Simulation summary

Q: What does ωB97M-V//ωB97X-D3(BJ) give for gaseous Hf(vinyl)Cl3 (name: trichloro(vinyl)hafnium)?
A: The energy of the relaxed cation relative to the cation at the neutral geometry is -1.02 eV and the anion relaxation energy (E_relaxed − E_neutral geometry) is -0.34 eV.

Task: estimate the ωB97M-V//ωB97X-D3(BJ) result for gaseous ClO3F (name: fluorotrioxochlorine).
Answer: energy of the relaxed cation relative to the cation at the neutral geometry -0.21 eV

Task: estimate the ωB97M-V//ωB97X-D3(BJ) result for gaseous Al(nPr)Cl2 (name: dichloro(propyl)aluminium).
Answer: energy of the relaxed cation relative to the cation at the neutral geometry -0.97 eV

Q: What does ωB97M-V//ωB97X-D3(BJ) give for gaseous FeF(CO)3 (name: tricarbonylfluoroiron) (remark: a ground state's spin is unsure)?
A: The energy of the relaxed cation relative to the cation at the neutral geometry is -0.66 eV.

Q: What does ωB97M-V//ωB97X-D3(BJ) give for gaseous Ru(acac)2(CO)2 (name: bis(acetylacetonato)dicarbonylruthenium)?
A: The energy of the relaxed cation relative to the cation at the neutral geometry is -0.54 eV.

Task: estimate the ωB97M-V//ωB97X-D3(BJ) result for gaseous TaF4(OH) (name: tetrafluoro(hydroxo)tantalum).
Answer: energy of the relaxed cation relative to the cation at the neutral geometry -2.14 eV and anion relaxation energy (E_relaxed − E_neutral geometry) -0.75 eV

Q: What does ωB97M-V//ωB97X-D3(BJ) give for gaseous BiBr2 (name: bismuth dibromide)?
A: The energy of the relaxed cation relative to the cation at the neutral geometry is -0.09 eV and the anion relaxation energy (E_relaxed − E_neutral geometry) is -0.37 eV.

Task: estimate the ωB97M-V//ωB97X-D3(BJ) result for gaseous MgH(iPr) (name: hydrido(isopropyl)magnesium).
Answer: energy of the relaxed cation relative to the cation at the neutral geometry -0.62 eV

Q: What does ωB97M-V//ωB97X-D3(BJ) give for gaseous InMe(NMe3) (name: methyl(trimethylamine)indium)?
A: The energy of the relaxed cation relative to the cation at the neutral geometry is -0.34 eV.

Task: estimate the ωB97M-V//ωB97X-D3(BJ) result for gaseous BaS (name: barium monosulfide).
Answer: energy of the relaxed cation relative to the cation at the neutral geometry -0.25 eV and anion relaxation energy (E_relaxed − E_neutral geometry) -0.09 eV

Task: estimate the ωB97M-V//ωB97X-D3(BJ) result for gaseous Si(OtBu)3 (name: tris(tert-butoxo)silicon).
Answer: energy of the relaxed cation relative to the cation at the neutral geometry -1.58 eV and anion relaxation energy (E_relaxed − E_neutral geometry) -1.05 eV

Task: estimate the ωB97M-V//ωB97X-D3(BJ) result for gaseous WCl4Br (name: bromotetrachlorotungsten).
Answer: energy of the relaxed cation relative to the cation at the neutral geometry -0.15 eV and anion relaxation energy (E_relaxed − E_neutral geometry) -0.33 eV

Q: What does ωB97M-V//ωB97X-D3(BJ) give for gaseous HfFCl3 (name: trichlorofluorohafnium)?
A: The energy of the relaxed cation relative to the cation at the neutral geometry is -0.58 eV and the anion relaxation energy (E_relaxed − E_neutral geometry) is -0.84 eV.

Task: estimate the ωB97M-V//ωB97X-D3(BJ) result for gaseous dioxane (name: 1,4-dioxane).
Answer: energy of the relaxed cation relative to the cation at the neutral geometry -0.37 eV

Task: estimate the ωB97M-V//ωB97X-D3(BJ) result for gaseous Sn(SH)4 (name: tetrakis(sulfanyl)tin).
Answer: energy of the relaxed cation relative to the cation at the neutral geometry -0.78 eV and anion relaxation energy (E_relaxed − E_neutral geometry) -1.19 eV

Q: What does ωB97M-V//ωB97X-D3(BJ) give for gaseous InCpCl2 (name: dichloro(cyclopentadienyl)indium)?
A: The energy change of the cation on relaxation from the neutral geometry (with rearrangement) is -0.67 eV and the ΔE_relax of the anion (neutral geometry → rearranged minimum) is -1.48 eV.